Computed values

| Crystal | Symmetry | System | Theory | Remark | Result |
|---|---|---|---|---|---|
| LaRh2P2 | Fmmm | arsenic at the phosphorus position (4-fold site), 1 out of 12 | r2SCAN+SOC | doubtful: it includes the strain energy of another functional's geometry | substitutional energy 0.64 eV |
| hexagonal strontium nickelate | - | - | HSE06 | - | calculated electronic band gap 3.04 eV |
| BaCu2In(10-10) surface | P63/mmc | film thickness 3.9 Å | PBEsol | doubtful | mean density of states in a window of roughly ±0.2 eV centred on E_F 0.706 states/eV per atom |
| LaFe2Ga9 | P6/mmm | neutral vacant iron site, 24-atom simulation cell, with respect to the elemental phases | WC | doubtful: it includes the strain energy of another functional's geometry | ΔE_f 0.94 eV |
| Pb3ZnSSe3 | Amm2 | - | HSE06 | - | formation enthalpy -0.57 eV per atom |
| SrRh2Ga2 | I4/mmm | - | HSE06 | - | calculated electronic band gap 0.00 eV |
| orthorhombic lanthanum yttriate | Pnma | - | HISS | - | calculated widest gap in the density of states around E_F 7.189 eV; calculated energy of the lowest unoccupied state relative to the highest occupied state 7.189 eV |
| KAuCl2 | C2/m | - | r²SCAN | - | a 8.524 Å; lattice parameter b 4.825 Å; cell length c 7.735 Å; ρ 3.391 g/cm³; average nearest-neighbor distance ⟨d_NN⟩ 2.490 Å; lattice parameter β (conventional cell) 109.1 ° |